DFT results

Compound  System  Functional  Remark  Forward barrier height ΔE‡ [eV]  max(E_later − E_earlier) over all pairs of states on the reaction pathway, desorption included [eV]
Ge(111) surface with each topmost Ge atom bonded to one H atom  etch step (*Ge)GeH2F → *GeF + GeH2(g) (GeH2 leaving), cell area 1.25 nm²  HSE06-D3(BJ)//r2SCAN+rVV10  r2SCAN+rVV10 missed its lab check on barriers; the products lie above the transition state; the saddle covers only part of the step  1.72  2.47